Calculated properties

NaAg3ZrSe3S in R3m
functional: PBEsol
B_0: 36 GPa

Pt4Cu3Al in C2/m, (100) surface plane, 5.9 Å thick
functional: r²SCAN
electron work function: 5.07 eV

GdCu2O4 in I41/a
functional: r²SCAN
N(E) within ~0.4 eV of E_F: 0.232 states/eV per atom
spin polarization near E_F: 86.50 %
highest spin moment of any atom: 6.768 μB

Al6As5Sb in R3, neutral antimony antisite on the arsenic site (SbAs) (site 2 of 3), 48-atom host supercell
functional: HSE06
calculated largest E_g near the Fermi energy: 2.074 eV
calculated highest occupied to lowest unoccupied eigenvalue gap: 2.074 eV

Pb2SnS3, (100) film, about 8 Å thick ({110} on the underlying cubic axes)
functional: vdW-DF-cx
calculated smallest direct gap: 1.115 eV

Cd2Ge2P3As in C2
functional: GAM
average volume per atom: 24.2 Å³/atom

BiGaO3 in Pnma, (100) surface plane, 8.4 Å thick
functional: HSE06
calculated electronic band gap: 3.50 eV

PdTe in R-3m, neutral tellurium vacancy (VTe), 28-atom host supercell
functional: vdW-DF-cx
N(E) within ~0.4 eV of E_F: 0.534 states/eV per atom